{"formula": "Ca9SiSb2N2", "sg": "P-3m1", "case": "wavelength: 589", "xc": "HSE06 with independent particles, at long wavelengths", "long-wavelength refractive index (HSE06-IPA)": 3.14, "long-wavelength birefringence in the independent-particle approximation with HSE06 bands": 0.010}